Simulation summary

r2SCAN+rVV10 predicts that a neutral S vacancy in Ca2Cd2As2S (space group R-3m) has a total magnetic moment difference (cell with one vacancy minus perfect cell) of 0.00 μB.
r2SCANh predicts that FeSi-type RuGe has an average volume per atom of 14.1 Å³/atom.
DFT (r2SCAN) predicts that ordered MgHf0.5Ti0.5O3 (space group R3) has an average volume per atom of 10.8 Å³/atom.
r2SCAN+rVV10 predicts that K3Au (space group Cmcm) has a computed VBM–CBM gap of 0.00 eV.
hybrid DFT (HSE06) predicts that Zn4P6ON12 (space group I-43m) has a computed VBM–CBM gap of 4.64 eV.
r2SCAN+rVV10 predicts that PbY3Bi4Te12 (space group R3m) has an average volume per atom of 34.5 Å³/atom.
DFT (r2SCAN) gives Mn2Co3Ga (space group P-3m1) a maximum on-site magnetic moment of 3.33 μB, a spontaneous magnetization of 0.71 T, a modulus of the electron spin polarization P(EF) of 36 % and a ferromagnetic stabilization energy relative to the lowest competing magnetic order of -7 meV per magnetic atom.
DFT (r2SCAN) gives OsAsP (space group P2_12_12_1) an E_form of -0.43 eV per atom.
r2SCAN+rVV10 predicts that the (102) surface of YAl3C3 (space group Pnma) has a surface energy of 2.17 J m-2.
G0W0@r2SCAN (with r2SCAN's spin-orbit coupling added) predicts that ZrW2O8 (space group P-1) has a computed smallest direct gap from G0W0 with spin-orbit coupling of 3.69 eV and a computed minimum direct gap minus fundamental gap from G0W0 with spin-orbit coupling of 1.01 eV.
DFT (r2SCAN) predicts that ScZr3C4 (space group Pm-3m) has a shear modulus G of 146 GPa and an elastic modulus of 357 GPa.
DFT (r2SCAN) predicts that a (110)-oriented LaNb3O9 surface (space group Pna2_1) has a surface energy of 1.01 J m-2.
DFT (r2SCAN) gives ordered Rb0.5K0.5AlTaO3F3 (space group Imm2) an E_form of -3.36 eV per atom.
r2SCAN+U predicts that V_O[0] in NiTh(BO3)2 (space group R-3) has a total magnetic moment difference (cell with one vacancy minus perfect cell) of 2 μB.
DFT (r2SCAN) gives CaPd3Be2 (space group P6/mmm) a magnetization M of 0.00 μB per atom.
DFT (r2SCAN) gives a (110)-oriented FeSi-type PdAl surface a surface energy of 1.84 J m-2.
DFT (r2SCAN) gives ScIr3Sn2 (space group P-6m2) an average volume per atom of 19.8 Å³/atom.
hybrid DFT (HSE06) predicts that NdAlO3 (space group R-3c) (remark: 4f moments left out) has a magnetization M of 0.00 μB per atom.
DFT (r2SCAN) gives InZr3S6 (space group P-31m) an E_form of -1.61 eV per atom.
DD-r2SCANH with spin-orbit coupling gives (NO2)8Ag(PF6)7F6 (space group Cmmm) a computed VBM–CBM gap of 7.26 eV.
optB86b-vdW gives BiAsO3 (space group P2_1/c) a computed VBM–CBM gap of 2.43 eV.
DFT (r2SCAN) predicts that ZrCoBi2 (space group P3m1) has a bulk modulus K of 91 GPa.
DFT (r2SCAN) gives Rb2Os2O9 (space group P1) a magnetization M of 0.00 μB per atom.
DFT (r2SCAN) gives a (001)-oriented ScNiRh2B surface (space group P4/mmm) (without spin polarization) a surface energy of 2.35 J m-2.